DFT results

Within r2SCAN molecular dynamics, the recoil ejection of F from the surface of (2×1)-reconstructed Si0.5Ge0.5(100) surface with one H bonded to each dimer atom and 0.8 HF per nm² added afterward (F atom 0.76 Å below the topmost atom, with 1 F-Si bond to the surface, 8.212 eV recoil along the outward surface normal, 1.22 nm² cell, 0 K, single trajectory) is found to have a restoring force on the fluorine atom at t = 64.56 fs of 0.42 eV/Å and a restoring force on the fluorine atom at t = 81.06 fs of 0.20 eV/Å.
The recoil ejection of F from the surface of F/Si(100) at a coverage of 8.5 nm⁻² (substrate initially bare with p(2×2) buckled dimers) (outward normal impulse on an outermost fluorine atom bound to 1 surface silicon atom, recoil energy 6.833 eV, one trajectory in a 1.18 nm² simulation cell at 0 K) was studied in r2SCAN molecular dynamics, where its restoring force on the fluorine atom at t = 6.78 fs equals 4.21 eV/Å, its restoring force on the fluorine atom at t = 15.08 fs equals 3.23 eV/Å, its restoring force on the fluorine atom at t = 25.89 fs equals 1.88 eV/Å, its restoring force on the fluorine atom at t = 37.49 fs equals 1.07 eV/Å, its restoring force on the fluorine atom at t = 54.84 fs equals 0.44 eV/Å and its restoring force on the fluorine atom at t = 74.4 fs equals 0.17 eV/Å.